formula & space group & case & theory & remark & result \\
\hline
TiN (100), bare & - & reaction [C4H9S]* + MoO2Br2 → Br* + [C4H9S]MoO2Br at a full inhibitor layer of butanethiol (bound by BuSH → C4H9S* + ½ H2; 5.6 per nm²), 1.78 nm² cell & optB88-vdW//r²SCAN+rVV10 & not checked against measurements; other bonds change too; the reference layer relaxed to a lower form & ΔE$_{r}$ for non-interacting reactants going to non-interacting products 0.93 eV \\
cubic BAs & F-43m & interstitial C & DD-RSH-CAM & a lower state may be missing; a charge may not be stable; this method missed its lab check & (+/0) charge transition level above the VBM 0.78 eV; (+/0) charge transition level below the CBM 1.02 eV; (0/-) charge transition level above the VBM 1.01 eV; (0/-) charge transition level below the CBM 0.78 eV \\
V_O defect in the TaN(001)–m-HfO$_{2}$(001)–TaN(001) sandwich & - & 2.0 Å from the electrode's outer plane at interface 1, at a site bonded to 2 Hf + 1 Ta, 7.5×10¹³ per cm² & DFT-HSE06 & one site in one model; the defect moves or rebonds away from this site; only its sign was checked against measurements & ΔΦ$_{B}$,n (> 0 when the effective work function increases) 0.06 eV \\
rhodium & Fm-3m, no. 225 & suspended (111)-oriented film, 1.1 nm in thickness,, 5 atomic layers, with 8 N atoms/nm² adsorbed in an ordered layer on the top face & DFT-r2SCAN & magnetic here, unlike the bulk, perhaps spuriously; the adsorbed layer is unstable against desorbing as molecules & relaxed interlayer distance between layers 1 and 2 from the top 2.283 Å; relaxed interlayer distance between layers 2 and 3 from the top 2.190 Å; relaxed interlayer distance between layers 3 and 4 from the top 2.181 Å \\
α-cristobalite SiO$_{2}$(101) surface with 4.9 single silanol groups per nm² & - & C atom (in C10H11HfO; bonded to H, 2 C and Hf; one of 10 alike) of the adsorbed product of the step O-Hf(C5H5)2Cl* + H2O → O-Hf(C5H5)2(OH)* + HCl (earlier: HfCp2Cl2 binds at O-H and loses Cl as HCl), coverage 0.61 per nm² & HSE06 ΔSCF on r²SCAN+rVV10 geometries & its lab check passed, but had no case like this; the product may have lower forms & carbon 1s ionisation energy referred to the adsorbate-free surface's vacuum level after calibration against a single measured line 290.44 eV \\
bare Cu(111) & - & reaction SiMe3Cl → SiMe3* + Cl* (SiMe3Cl = chlorotrimethylsilane), 0.88 nm² cell, gas at 10 Pa & transition-state theory on optB88-vdW//r²SCAN+rVV10 & r2SCAN+rVV10 missed its lab check on sticking probabilities; the product can fall back, so it assumes a further step that takes 1 s & log₁₀ of the net reaction rate per surface site (s⁻¹) at 150 °C, side reactions ignored -6.4; log₁₀ of the net reaction rate per surface site (s⁻¹) at 250 °C, side reactions ignored -6.7; log₁₀ of the net reaction rate per surface site (s⁻¹) at 350 °C, side reactions ignored -7.6; log₁₀ of the net reaction rate per surface site (s⁻¹) at 450 °C, side reactions ignored -8.1 \\
5-layer stack of BN in Ab Ca Ac Cb Bc stacking & - & sites lettered from the bottom, anions in capitals & DFT (LDA) & not checked against measurements & interlayer spacing between layers 1 and 2 from the bottom (nearest atomic planes) 3.223 Å; interlayer spacing between layers 2 and 3 from the bottom (nearest atomic planes) 3.248 Å; interlayer spacing between layers 3 and 4 from the bottom (nearest atomic planes) 3.229 Å; interlayer spacing between layers 4 and 5 from the bottom (nearest atomic planes) 3.253 Å \\
β-Si$_{3}$N$_{4}$(0001) surface with 6.0 NH$_{2}$ and 6.0 NH groups per nm² & - & B atom (bonded to 3 Cl, and to N of the surface) of intact adsorbed BCl3, coverage 0.67 per nm² & PBEsol ΔSCF on r²SCAN+rVV10 geometries & its lab check passed, but had no case like this & boron 1s ionisation energy referred to the adsorbate-free surface's vacuum level after calibration against a single measured line 196.60 eV \\